DFT results

monoclinic RuPtRh2Ni2 [C2/m, monoclinic] was studied in DFT (PBE) (remark: doubtful: it includes the strain energy of another functional's geometry), where its enthalpy of mixing ΔH_mix from the C2/m end members RuRh3Ni2 and RuPt3Ni2 equals -4.366 meV/atom.